First-principles data

## 2H-WSe$_2$, substitutional Sn impurity at the Se site (Sn$_{Se}$)
HSE results
shortest Sn–W bond length, q = +1: 2.96 Å
Sn displacement from the ideal lattice site, charge state +1: 0.64 Å